Computed values

Q: What does DFT-r2SCAN give for Sr3Al3Si2NbO14 in P321 (remark: doubtful)?
A: The mean electron mass is 2.74 m_e.